With r2SCAN+rVV10, we obtain for a small hole polaron in orthorhombic tin oxide SnO in Pmn2<sub>1</sub> (remark: no self-trapped carrier was found) a polaron stabilization energy of 0.00 eV.
Calculations on a self-trapped electron in C10H16N2O7 in P1 with r2SCAN+rVV10 yield a polaron stabilization energy of 0.55 eV, an energy level below the conduction band minimum of 1.18 eV and a lattice deformation energy of 0.63 eV.
Calculations on a small hole polaron in tetragonal BaAgSeF in P4/nmm with r2SCAN meta-GGA (remark: no self-trapped carrier was found) yield a polaron stabilization energy of 0.00 eV.
With r2SCAN meta-GGA, we obtain for a small hole polaron in triclinic cerium hafnium oxide CeHf<sub>3</sub>O<sub>8</sub> in P1 a polaron stabilization energy of 0.57 eV, a height of the level above the top of the valence band of 1.48 eV, a lattice deformation energy of 0.91 eV and a hopping energy barrier E<sub>hop</sub> of 0.31 eV.
With r2SCAN+rVV10, we obtain for a small hole polaron in monoclinic magnesium cadmium selenide Mg<sub>2</sub>CdSe<sub>3</sub> in Cc (remark: no self-trapped carrier was found) a polaron stabilization energy of 0.00 eV.
With r2SCAN meta-GGA, we obtain for a small electron polaron in monoclinic zinc molybdenum oxide ZnMo<sub>2</sub>O<sub>7</sub> in P2<sub>1</sub> a polaron stabilization energy of 0.72 eV, an energy level below the conduction band minimum of 1.58 eV and a lattice deformation energy of 0.86 eV.
Calculations on a small electron polaron in CuAu-type In<sub>0.5</sub>Ga<sub>0.5</sub>P with r2SCAN meta-GGA (remark: no self-trapped carrier was found) yield a polaron stabilization energy of 0.00 eV.
Calculations on a self-trapped hole in In2GaF5 in C2/c with r2SCAN+rVV10 yield a polaron stabilization energy of 0.69 eV, a height of the level above the top of the valence band of 1.92 eV, a lattice deformation energy of 1.23 eV and a hopping energy barrier E<sub>hop</sub> of 0.27 eV.
With r2SCAN meta-GGA, we obtain for a small hole polaron in orthorhombic MgSiP<sub>2</sub> in Pna2<sub>1</sub> (remark: no self-trapped carrier was found) a polaron stabilization energy of 0.00 eV.
Calculations on a self-trapped electron in Sr2ScGaO5 in Ima2 with r2SCAN meta-GGA yield a polaron stabilization energy of 0.18 eV, an energy level below the conduction band minimum of 2.00 eV and a lattice deformation energy of 1.82 eV.
With r2SCAN meta-GGA, we obtain for a self-trapped hole in AgZnAlF6 in P-31c a polaron stabilization energy of 1.38 eV, a height of the level above the top of the valence band of 3.05 eV, a lattice deformation energy of 1.67 eV and a hopping energy barrier E<sub>hop</sub> of 0.53 eV.
Calculations on a small hole polaron in tetragonal Pr<sub>2</sub>O<sub>2</sub>Te in I4/mmm with r2SCAN meta-GGA yield a polaron stabilization energy of 0.05 eV, a height of the level above the top of the valence band of 0.49 eV and a lattice deformation energy of 0.44 eV.
With r2SCAN meta-GGA, we obtain for a small hole polaron in triclinic silver zinc indium sulfide AgZn<sub>3</sub>InS<sub>5</sub> in P1 (remark: no self-trapped carrier was found) a polaron stabilization energy of 0.00 eV.
Calculations on a small electron polaron in calcite-type InBO<sub>3</sub> in R-3c with r2SCAN meta-GGA (remark: no self-trapped carrier was found) yield a polaron stabilization energy of 0.00 eV.
With r2SCAN meta-GGA, we obtain for a small hole polaron in tetragonal BeZnSi<sub>2</sub>As<sub>4</sub> in I-4 (remark: no self-trapped carrier was found) a polaron stabilization energy of 0.00 eV.
With r2SCAN meta-GGA, we obtain for a self-trapped hole in SrCuTeF in P4/nmm (remark: no self-trapped carrier was found) a polaron stabilization energy of 0.00 eV.
With r2SCAN+rVV10, we obtain for a self-trapped electron in Ba3ThSe5S2 in Imm2 a polaron stabilization energy of 0.76 eV, an energy level below the conduction band minimum of 1.65 eV, a lattice deformation energy of 0.89 eV and a hopping energy barrier E<sub>hop</sub> of 0.43 eV.
Calculations on a small electron polaron in orthorhombic magnesium molybdenum nitride Mg<sub>3</sub>MoN<sub>4</sub> in Pmn2<sub>1</sub> with r2SCAN meta-GGA yield a polaron stabilization energy of 0.30 eV, an energy level below the conduction band minimum of 0.90 eV, a lattice deformation energy of 0.60 eV and a hopping energy barrier E<sub>hop</sub> of 0.14 eV.
With r2SCAN meta-GGA, we obtain for a small hole polaron in cubic yttrium scandium oxide YSc<sub>3</sub>O<sub>6</sub> in Ia-3 a polaron stabilization energy of 0.48 eV, a height of the level above the top of the valence band of 1.58 eV and a lattice deformation energy of 1.10 eV.
Calculations on a small electron polaron in triclinic Hf<sub>2</sub>ON<sub>2</sub> in P1 with r2SCAN meta-GGA (remark: no self-trapped carrier was found) yield a polaron stabilization energy of 0.00 eV.
Calculations on a self-trapped hole in BaCaMgAsP in Cmc21 with r2SCAN+rVV10 (remark: no self-trapped carrier was found) yield a polaron stabilization energy of 0.00 eV.
Calculations on a self-trapped electron in C8H20Cl4N2Pb in P21/c with r2SCAN+rVV10 (remark: By its imaginary polar vibration the perfect crystal would distort at 0 K, and these numbers are for the undistorted form) yield a polaron stabilization energy of 0.25 eV, an energy level below the conduction band minimum of 1.31 eV, a lattice deformation energy of 1.06 eV and a hopping energy barrier E<sub>hop</sub> of 0.18 eV.
With r2SCAN meta-GGA, we obtain for a small hole polaron in monoclinic InTaO<sub>4</sub> a polaron stabilization energy of 0.60 eV, a height of the level above the top of the valence band of 1.86 eV, a lattice deformation energy of 1.26 eV and a hopping energy barrier E<sub>hop</sub> of 0.21 eV.
Calculations on a small electron polaron in tetragonal Er<sub>2</sub>Ge<sub>2</sub>O<sub>7</sub> with r2SCAN meta-GGA yield a polaron stabilization energy of 0.24 eV, an energy level below the conduction band minimum of 2.36 eV and a lattice deformation energy of 2.12 eV.